Simulation summary

formula	space group	theory	volume [A^3/atom]
Sb2Te2S	R3m	rev-vdW-DF2	30.2